According to r2SCAN+rVV10, the band of the Al-O stretch of OH bonded to Al (mixed with the motion of the slab's own bonds; 7 modes per cell) on hydroxylated α-Al$_{2}$O$_{3}$(0001) with terminal and bridging OH densities of 5.1 and 5.1 nm⁻² (1.4 nm² cell) has a mean length of the stretching bonds of 1.703 Å, a Cartesian force constant between the bond's two atoms (along the bond) of 23.4 eV/Å² and a share of the named motion in the band of 74 %.
At the DFT-HSE06 level, a hydrogen interstitial defect neighboring aluminum incorporated on the silicon sublattice in sinoite (Si$_{2}$N$_{2}$O) (charge -1, spin 1/2, about C1 symmetry, nucleus: Si with 1 O at 1.62 Å and 3 N at 1.71 to 1.73 Å, 2.89 Å from the atom with the most spin) (remark: this charge is never the stable one; the isotropic part lacks core polarization) shows an isotropic ²⁹Si hyperfine coupling a of -1.03 MHz and an axial ²⁹Si hyperfine coupling b (A∥ = a + 2b) of -0.52 MHz.
At the PBEsol ΔSCF on r2SCAN+rVV10 geometries level, a C atom (in C3H9Si; bonded to 3 H and Si, and to Mo of the surface; one of 2 alike) of the adsorbed product of the step SiHMe3 → SiMe3* + H* on bare Mo(110) (coverage 0.89 per nm²) (remark: not checked against measurements; the product may have lower forms) shows a core-level C 1s binding-energy shift (relative to C bonded to 3 H and Si in gaseous SiHMe3, after adding the adsorbate-free surface's work function) of -1.29 eV.
At the scalar-relativistic r2SCAN level, an isolated neutral S–V atom pair (lowest electronic state found, positive if the V end is positive) shows a dipole moment (1.1 Å apart) of -0.53 D, a dipole moment (1.2 Å apart) of 0.20 D, a dipole moment (1.3 Å apart) of 0.95 D, a dipole moment (1.4 Å apart) of 1.75 D, a dipole moment (1.5 Å apart) of 2.35 D and a dipole moment (1.6 Å apart) of 2.89 D.